First-principles data

wurtzite Al$_{0.67}$Sc$_{0.33}$N containing 8.33 at.% gallium relative to total cations, (0001) epitaxial film, -2% biaxial strain, alloy modeled by one Al$_{28}$Sc$_{16}$Ga$_{4}$N$_{48}$ SQS; GGA-PBEsol (remark: the same calculation in r2SCAN+rVV10 missed its lab check); square of the thickness-mode electromechanical coupling factor k$_{t}$: 10.7 %
wurtzite AlN with Zn on 2.08% of the cation sites and O on 2.08% of the anion sites, stress-free, one quasi-random Al47ZnN47O cell; HSE (remark: the same calculation in r2SCAN+rVV10 missed its lab check); square of the thickness-mode electromechanical coupling factor k$_{t}$: 7.0 %
wurtzite GaN containing 33.3 at.% indium relative to total cations, (0001) epitaxial film, +2% biaxial strain, alloy modeled by one Ga$_{32}$In$_{16}$N$_{48}$ SQS; r²SCAN (remark: not checked against measurements); square of the thickness-mode electromechanical coupling factor k$_{t}$: 4.4 %
wurtzite Al0.75Sc0.25N with Zn on 4.17% of the cation sites and O on 4.17% of the anion sites, stress-free, one quasi-random Al34Sc12Zn2N46O2 cell; HSE (remark: the same calculation in r2SCAN+rVV10 missed its lab check); square of the thickness-mode electromechanical coupling factor k$_{t}$: 16.5 %
wurtzite GaN containing 41.7 at.% scandium relative to total cations, (0001) epitaxial film, +2% biaxial strain, alloy modeled by one Ga$_{28}$Sc$_{20}$N$_{48}$ SQS; r2SCAN+rVV10 (remark: not checked against measurements); square of the thickness-mode electromechanical coupling factor k$_{t}$: 27.9 %
wurtzite GaN alloyed with Ca and Zr at 8.33% and 8.33% of the cation sites, respectively, stress-free, Ga$_{40}$Ca$_{4}$Zr$_{4}$N$_{48}$ SQS supercell, one configuration; r2SCAN+rVV10 (remark: not checked against measurements); square of the thickness-mode electromechanical coupling factor k$_{t}$: 3.8 %
wurtzite Al0.67Sc0.33N with Mg on 8.33% of the cation sites and Hf on 8.33% of the cation sites, stress-free, one quasi-random Al24Sc16Hf4Mg4N48 cell; HSE (remark: the same calculation in r2SCAN+rVV10 missed its lab check); square of the thickness-mode electromechanical coupling factor k$_{t}$: 37.5 %
wurtzite Al0.75Sc0.25N with Zn on 2.08% of the cation sites and Hf on 2.08% of the cation sites, stress-free, one quasi-random Al34Sc12HfZnN48 cell; DFT-LDA (remark: the same calculation in r2SCAN+rVV10 missed its lab check); square of the thickness-mode electromechanical coupling factor k$_{t}$: 19.1 %
wurtzite ZnO containing 25 at.% cadmium relative to total cations, (0001) epitaxial film, +3% biaxial strain, alloy modeled by one Zn$_{36}$Cd$_{12}$O$_{48}$ SQS; r2SCAN+rVV10 (remark: not checked against measurements); square of the thickness-mode electromechanical coupling factor k$_{t}$: 23.7 %
wurtzite Al0.67Sc0.33N with Ga on 16.7% of the cation sites, (0001) film at -3% biaxial strain, one quasi-random Al24Sc16Ga8N48 cell; DFT-LDA (remark: the same calculation in r2SCAN+rVV10 missed its lab check); square of the thickness-mode electromechanical coupling factor k$_{t}$: 6.5 %
wurtzite AlN with In on 16.7% of the cation sites, stress-free, one quasi-random Al40In8N48 cell; DFT-LDA (remark: the same calculation in r2SCAN+rVV10 missed its lab check); square of the thickness-mode electromechanical coupling factor k$_{t}$: 6.2 %
w-AlN with 12.5% Zr and 4.17% compensating vacancies on the cation sublattice, stress-free, Al$_{40}$Zr$_{6}$N$_{48}$ SQS supercell, one configuration; r2SCAN+rVV10 (remark: this method missed its lab check); square of the thickness-mode electromechanical coupling factor k$_{t}$: 14.5 %